First-principles data

| compound | symmetry | theory | result |
|---|---|---|---|
| tetragonal Cu4HgZnSi2S8 | P-42m | DFT (r2SCAN) | formation energy -0.58 eV per atom |
| cubic Sc2Ti2O7 | Fd-3m | hybrid DFT (HSE06) | computed band gap 3.98 eV |